First-principles data

Calculations on monoclinic ZnCd₃SSe₂Te (space group Cm) (uniaxially strained by +3% along [010]) with HSE03 (remark: without LO-TO splitting) yield an ω_max(Γ) of 262 cm-1.

With r2SCAN+D3(BJ), we obtain for tetragonal BaCu₂O₂ (space group I4₁/amd) ([001], [100] shear strain component = +4.5%) (remark: without LO-TO splitting) an ω_max(Γ) of 617 cm-1.

Calculations on trigonal HfMoC (space group P31m) with PET-OMat-S (machine-learned potential) yield a lowest ω_opt(Γ) (< 0 if imaginary) of 84.14 cm-1.

With DFT (PBEsol), we obtain for tetragonal Mn₄Pd₄Ge (space group I4/mmm) (remark: not the ground state) a K0 of 144 GPa.

Calculations on rhombohedral CaCu₄P₂ (space group R3̄m) ((0001)-plane biaxial strain: +1%) with PET-OMAD-S (machine-learned potential) yield a lowest ω_opt(Γ) (< 0 if imaginary) of 84.86 cm-1.

With DFT-LDA, we obtain for hexagonal InMnO₃ (space group P6₃/mmc) (external pressure of 3 GPa) a calculated energy gap of 0.00 eV.

With SCAN, we obtain for Ba2NiSbO6 (space group Fm-3m) a near-Fermi-level density of states (DOS, window half-width ≈ 0.2 eV) of 0.163 states/eV per atom.

Calculations on hexagonal LaN (space group P6₃/mmc) with AM05 yield a formation energy of -1.25 eV/atom. Measurements on LaN (Fm-3m) find a formation enthalpy of -299.4 kJ/mol, or -1.552 eV/atom (298 K).

With B3LYP, we obtain for monoclinic ordered Sc₀.₇₅Al₀.₂₅N (space group C2/m) ((001)-plane biaxial strain: +1.5%, cell clamped out of plane) a calculated energy gap of 1.80 eV.

Calculations on Rh10SnPb (space group C2/m) with DFT-LDA yield a mean atomic volume of 14.3 Å3/atom.

With DFT-LDA, we obtain for PbZn4S2Se3 (space group R3m) a mean atomic volume of 22.9 Å3/atom.

With DFT (r2SCAN), we obtain for cubic ordered In₀.₂₅Al₀.₇₅As (space group P4̄3m) (uniaxially strained by -0.8% along [001]) a mean atomic volume of 24.1 Å3/atom.

With AFQMC, we obtain for NaCl-type TlBr a K0 of 21 GPa. Experimentally, TlBr (Pm-3m) has a bulk modulus of 22.4 GPa (adiabatic).

With DFT (PBEsol), we obtain for tetragonal BaGa₃Al (space group I4mm) a near-Fermi-level density of states (DOS, window half-width ≈ 0.2 eV) of 0.298 states/eV per atom, an orientationally averaged unscreened plasma frequency of 4.702 eV, a ħω_p,ab of 5.133 eV, an intraband plasma frequency ωp (E ∥ c) of 3.690 eV, a mean ρ0 × λ over crystal directions of 18.06 10⁻¹⁶ Ω m² and a ρ0λ within the basal plane of 15.48 10⁻¹⁶ Ω m².

Calculations on rhombohedral Mg₂CdZnO₄ (space group R3̄m) (uniaxially strained by +1% along [0001]) with LDA+U yield a calculated energy gap of 1.91 eV.

Calculations on trigonal In₂GaAsSb₂ (space group P3m1) with MACE-MPA-0 (machine-learned potential) (remark: without LO-TO splitting) yield an ω_max(Γ) of 204 cm-1.

With DFT (r2SCAN), we obtain for tetragonal TaNiAl₂ (space group P4/mmm) a ρ0λ within the basal plane of 11.56 10⁻¹⁶ Ω m² and a c-axis resistivity scaling figure of merit (ρ0λ) of 13.98 10⁻¹⁶ Ω m².

Calculations on zinc-blende MgSe (space group F4̄3m) with PBE0 yield a calculated energy gap of 4.29 eV. In experiments on it, the band gap is 4.05 eV (zinc blende, 300 K).

Calculations on tetragonal Mo₂WB₂ (space group P4/mbm) with HISS+SOC yield a calculated energy gap of 0.00 eV.

Calculations on orthorhombic Na₂PtS₂ (space group Cmc2₁) with DFT (PBEsol) yield a mean atomic volume of 19.9 Å3/atom.

With PET-OMat-S (machine-learned potential), we obtain for tetragonal Sc₆Cu₄AlIn (space group I4/mmm) a lowest ω_opt(Γ) (< 0 if imaginary) of 29.16 cm-1.

With DFT (PBEsol), we obtain for rhombohedral MgZn₂Sc₂O₆ (space group R3m) a K0 of 149 GPa.

With PET-OMAD-S (machine-learned potential), we obtain for Zn3AsCl3 (space group Pm) a formation energy of -0.77 eV/atom.

With MS-PBEl, we obtain for Si6SnC2Ge3 (space group Fmm2) (remark: doubtful: it includes the strain energy of another functional's geometry) an excess enthalpy over a mechanical mixture of Fmm2 Si₂CGe and Fmm2 Si₂SnGe of 0.890 meV atom⁻¹.

With PET-OMat-S (machine-learned potential), we obtain for cubic IrNiCuAl (space group F4̄3m) a lowest ω_opt(Γ) (< 0 if imaginary) of 160.0 cm-1.

Calculations on TaMnIrRh (space group Pmmm) with DFT (PBEsol) yield a mean atomic volume of 14.0 Å3/atom.

With DFT (r2SCAN), we obtain for tetragonal Fe₅Li (space group P4/mmm) a density of 6.361 g/cm3, an average nearest-neighbour interatomic distance of 2.444 Å, an a of 2.444 Å, a unit cell dimension c of 12.50 Å and an avg. NN distance at the Fe site (12 neighbors) of 2.603 Å.

Calculations on cubic Sr₂AlFeO₆ (space group Fm3̄m) with TPSS (remark: not the ground state) yield a mean atomic volume of 10.9 Å3/atom.

Calculations on WH (space group P63/mmc) (-4.5% biaxial strain in the (0001) plane) with TASK yield a near-Fermi-level density of states (DOS, window half-width ≈ 0.2 eV) of 0.394 states/eV per atom and an average band velocity magnitude at EF of 5.283 10⁵ m/s.

Calculations on orthorhombic Eu₂BiSb₂ (space group Immm) with hybrid DFT (HSE06) yield a mean atomic volume of 32.4 Å3/atom.

Calculations on trigonal Rh₃Ag₂Sb (space group P3̄m1) ((0001)-plane biaxial strain: +2.4%) with DFT (r2SCAN) yield a lowest ω_opt(Γ) (< 0 if imaginary) of 70.65 cm-1.

With DFT (r2SCAN), we obtain for orthorhombic TiAl₂ (space group Cmcm) a density of 3.530 g/cm3, an average nearest-neighbour interatomic distance of 2.733 Å, an a of 3.951 Å, a b-axis lattice constant of 12.85 Å, a unit cell dimension c of 3.775 Å and an avg. NN distance at the Ti site (12 neighbors) of 2.826 Å. As measured, TiAl2 (I41/amd) has a density of 3.512 g/cm³ (X-ray density).